First-principles data

| Formula | Symmetry | Method | Magnetic moment [μB per atom] |
|---|---|---|---|
| Co2HfPt2 | I4/mmm, #139 | GGA-PBE | 0.67 |